Computed values

Rh$_{2}$MoO$_{6}$ (P4$_{2}$/mnm, No. 136) by hybrid DFT (HSE06) → theoretical energy gap 0.63 eV
Li$_{3}$MnRhO$_{6}$ (C2, No. 5) by hybrid DFT (HSE06) → theoretical energy gap 1.47 eV
K2Cr2TiSe6 (C2/m) by hybrid DFT (HSE06) → theoretical energy gap 1.21 eV
BaPtSn$_{2}$Si (I4mm, No. 107) by DFT (r2SCAN) → theoretical energy gap 0.00 eV
PaSbSe$_{4}$ (C2/m, No. 12) by hybrid DFT (HSE06) → theoretical energy gap 1.52 eV
PuCe3Ca4N8 (R-3m) by hybrid DFT (HSE06) → theoretical energy gap 1.79 eV
KCrP2O5S2 (C2) by hybrid DFT (HSE06) → theoretical energy gap 3.82 eV
TlI-type AgCl (Cmcm) by hybrid DFT (HSE06) → theoretical energy gap 1.86 eV; vs observed: AgCl (Fm-3m): band gap = 3.33 eV (approximate)